| crystal | space group | case | theory | remark | result |
|---|---|---|---|---|---|
| Li5Zn2GaN4 | I-4 | (112) surface | DFT (r2SCAN) | may be polar | specific surface energy 1.1 J/m2 |
| BiO(NO<sub>3</sub>) (bismuthyl nitrate) | Ibca, orthorhombic | - | optB86b-vdW | - | mean atomic volume 13 Å³ per atom |
| Nb2CuZn2Al | Cmcm | - | DFT (r2SCAN) | - | mean energy for a set of vacant lattice sites 2.45 eV |
| KZr<sub>2</sub>AsS<sub>2</sub> | P-3m1, trigonal | - | DFT (r2SCAN) | - | net magnetization 0.0 μ_B/atom |
| Tb<sub>4</sub>Ru<sub>7</sub>Si<sub>6</sub> | Im-3m, cubic | - | DFT (r2SCAN) | - | shear modulus 85 GPa; Young's modulus of elasticity 215 GPa |
| Ca<sub>2</sub>C<sub>3</sub> | C2/m, monoclinic | - | r²SCAN+rVV10 | - | volumetric mass density 2.67 g/cm^3; ΔE vs. competing phases -163 meV atom⁻¹; atomisation energy per atom 5.81 eV atom⁻¹ |
| Bi<sub>4</sub>Sb<sub>3</sub>Br<sub>21</sub> | R-3, rhombohedral | - | hybrid DFT (HSE06) | - | calculated minimum direct band gap 3.21 eV; calculated band-gap energy (incl. SOC) 2.46 eV |
| Tl<sub>2</sub>HfCl<sub>6</sub> (thallium hafnium chloride) | Fm-3m, cubic | - | r²SCAN+rVV10 | - | net magnetization 0.0 μ_B/atom |
| Sc<sub>5</sub>Ir<sub>4</sub>Ga (201) | P4/m, tetragonal | - | DFT (r2SCAN) | - | specific surface energy 1.9 J/m2 |
| ZrSn<sub>3</sub>O<sub>8</sub> | P-42<sub>1</sub>m, tetragonal | - | DFT (r2SCAN) | - | volumetric mass density 6.48 g/cm^3; ΔE vs. competing phases 26 meV atom⁻¹; atomisation energy per atom 5.49 eV atom⁻¹ |
| Ba<sub>2</sub>(SO<sub>4</sub>)<sub>2</sub>·H<sub>2</sub>O | P3<sub>1</sub>, trigonal | - | HSEsol | - | calculated energy gap 7.5 eV |
| AgPdTeO<sub>6</sub> | P-31c, trigonal | - | DFT (r2SCAN) | - | largest local moment 0.44 μB; magnetic polarization J 0.11 T; Fermi-level spin polarization magnitude 97 %; ferromagnetic stabilization energy relative to the lowest competing magnetic order 19 meV per magnetic atom |
| Bi7As9O24 | P1 | - | DFT (r2SCAN) | - | calculated energy gap 3.3 eV |
| LuBeAlO<sub>4</sub> | Pnma, orthorhombic | - | hybrid DFT (HSE06) | - | mean atomic volume 10 Å³ per atom |
| Ba3SiTeSe4 | I4/mcm | - | DFT (r2SCAN) | - | optical dielectric constant calculated with r2SCAN 5.56 |
| Ac<sub>3</sub>O<sub>4</sub> | P-3m1, trigonal | - | DFT (r2SCAN) | - | mean atomic volume 20 Å³ per atom |